Computed values

[LAK] tetragonal TiMoIr3Co3 intermetallic in P-4m2, no. 115, +1% biaxial strain in the (001) plane: computed Eg = 0.00 eV
[HSE] trigonal In2BAsSb2 in P3m1, no. 156: computed Eg = 0.00 eV
[GGA-PBE] monoclinic Ni4B3, +3% biaxial strain in the (100) plane: computed Eg = 0.00 eV
[PBEsol+D3(BJ)] tetragonal ordered Cd0.5Zn0.5Te in P-4m2, no. 115: computed Eg = 1.14 eV
[mBJ] NaY2FeO6 in R-3, -1.5% uniaxial strain along [0001]: computed Eg = 1.70 eV
[GGA-PBE] trigonal PdNi6Cu2Sn3 intermetallic in P-3m1, no. 164: computed Eg = 0.00 eV
[GGA-PBEsol] tetragonal lithium nickel hydride (LiNiH2) in P4/mmm, no. 123, at 10 GPa: computed Eg = 0.00 eV
[GGA-PBE] NbTi2MoN4 in P4/mmm, at 6 GPa: computed Eg = 0.00 eV